DFT results

At the PET-OMat-S (machine-learned potential) level, a neutral Pd-on-Mn antisite in HfMnPd6 (P4/mmm) (32-atom cell, from the pure elements) shows a formation energy of 0.95 eV.
At the HSE06 hybrid DFT level, Ge substituting for Si in Sc4Ga3Si (Pmm2) (1 in 4) shows a density of states within about 0.4 eV of the Fermi level of 0.546 states/eV per atom.
At the DFT (PBEsol) level, the (101) Zr2Ta2Rh surface (I4/mmm) (9.7 Å film) shows a density of states within about 0.2 eV of the Fermi level of 0.912 states/eV per atom.
At the DFT (PBEsol) level, Ni substituting for Zn in Zr4ZnN3 (P63/mmc) (1 in 6) shows a substitution energy of 0.73 eV.
According to MS0, Zr3PtNiAuZn3 (P3) has a density of states within about 0.4 eV of the Fermi level of 0.560 states/eV per atom.
According to r2SCAN meta-GGA, Pd7Au2 (P-31m) has a lattice constant a of 4.841 Å and a lattice constant c of 6.871 Å.
According to HSE06 hybrid DFT, a substitutional Ag impurity in bcc molybdenum (1 in 32) has a density of states within about 0.4 eV of the Fermi level of 0.458 states/eV per atom.
At the HSE06 hybrid DFT level, Ru2Co2CuAl5 (P4/mmm) (remark: doubtful: it includes the strain energy of another functional's geometry) shows a formation energy of -0.60 eV/atom.
At the HSE03 level, the (100) KCaAs surface (P4/nmm) (5.1 Å film) shows a computed smallest direct gap of 1.142 eV.
At the BEEF-vdW level, a neutral Al-on-Ge antisite defect in Y3Al4Ge2 (P31m) (27-atom cell) (remark: doubtful: the average over energy may be far from the value at the Fermi level itself, and can even change the other way) shows a density of states within about 0.4 eV of the Fermi level of 0.444 states/eV per atom.
According to OFR2, BaRh4SO7 (Cm) (close pair) (remark: doubtful) has a net spin moment of the cell of 0.300 μB and a largest spin moment on one atom of 0.076 μB.
At the r2SCAN meta-GGA level, SrNiGe2 (P2/m) shows a density of states within about 0.4 eV of the Fermi level of 0.469 states/eV per atom.